Compound, Space group, Case, lab value, Functional, Remark, Result
In, Im-3m, "(111) surface, 15.1 Å film", -, PBEsol, doubtful, density of states within about 0.2 eV of the Fermi level 0.315 states/eV per atom
Ge1 Ni8 Si6 Ti1, R3, -, -, AM05, -, formation energy -0.5 eV/atom
TiNbCN, R3m, "(11-20) surface, 6.1 Å film", -, PBEsol, -, work function 3.8 eV
TiPdSi2, Pmc21, "(110) surface, 8.8 Å film", -, PBEsol, -, density of states within about 0.2 eV of the Fermi level 0.559 states/eV per atom
anatase-type SnO2, I41/amd, "N substituting for O, 1 in 20", SnO2 (P42/mnm): band gap 3.7 eV (n-type), PBEsol, -, calculated widest gap near the Fermi level 1.095 eV; calculated gap between filled and empty levels 1.095 eV
cubic strontium difluoride, -, -, -, BLYP, -, calculated widest gap near the Fermi level 7.021 eV; calculated gap between filled and empty levels 7.021 eV
ordered Ga0.5Al0.5As, P1, "neutral vacant aluminum site (Va_Al) (site 3 of 3), relative to the pure elements, supercell of 24 atoms", -, SevenNet-l3i5 (machine-learned potential), -, formation energy 2.6 eV
ordered Ga0.5Al0.5Sb, Cm, "(010) surface, 8.4 Å slab", -, WC, doubtful: it includes the strain energy of another functional's geometry, surface energy 0.6 J/m2
Li8Na4Hg3Pb, Pm-3m, -, -, PET-OMat-S (machine-learned potential), -, formation energy -0.2 eV/atom
K1 Mn1 S2, C2/c, -, -, PBE, -, lattice constant a 7.116 Å; lattice constant b 11.46 Å; lattice constant c 5.248 Å; density 2.645 g/cm³; mean distance to the nearest neighbour 2.473 Å; β of the conventional cell 111.9 °
Ge3Si3N8, R3, "O substituting for N (next to 3 Si), 1 in 16", -, SevenNet-l3i5+D3(BJ) (machine-learned potential), -, substitution energy -0.5 eV
magnesium metagermanate (MgGeO3), C2/m, -, MgGeO3 (phase not stated): formation enthalpy -1208.3 kJ/mol (298 K), LDA, -, formation energy -2.5 eV/atom